| Compound | System | Theory | Remark | Log10 of the rate of crossing the barrier in s⁻¹ (from the gas at 1 Torr, per free site, 25 °C) | Log10 of the rate of crossing the barrier in s⁻¹ (from the gas at 1 Torr, per free site, 250 °C) | Log10 of the rate of crossing the barrier in s⁻¹ (from the gas at 1 Torr, per free site, 600 °C) | Log10 of the rate constant of crossing the barrier in s⁻¹ (from the adsorbed state, 25 °C) | Log10 of the rate constant of crossing the barrier in s⁻¹ (from the adsorbed state, 250 °C) |
|---|---|---|---|---|---|---|---|---|
| α-cristobalite SiO2(101) surface with a coverage of 4.9 F/nm² | etch step (*O)3SiF + CF3(g) → (*O)2SiF(CF3) + *O• (CF3• breaking the Si-O back bond, from the Si side), 1.63 nm² surface cell | transition-state theory on r2SCAN+rVV10 | this method missed its lab check on barriers; a lower path may exist; semilocal DFT tends to lower or remove radicals' barriers | -38.5 | -21.1 | -11.7 | -31.0 | -12.7 |